Simulation summary

the gas-phase dissociation BMe2(OH2) → BMe2 + H2O was studied in PBE0-D3(BJ)//ωB97X-D3(BJ) (remark: not checked against measurements), where its bond dissociation energy (BDE) at 0 K equals 0.23 eV.